DFT results

crystal & symmetry & functional & result \\
\hline
CoSc$_{6}$Br$_{10}$ & P$\bar{1}$ & r2SCAN+rVV10 & average Co Bader charge -2.53 e; average Sc Bader charge 1.63 e; average Br Bader charge -0.72 e \\
Zr$_{4}$ZnC$_{2}$Sb & P$\bar{6}$m2 & r2SCAN meta-GGA & average Zr Bader charge 1.63 e; average Zn Bader charge -1.08 e; average C Bader charge -2.20 e; average Sb Bader charge -1.03 e \\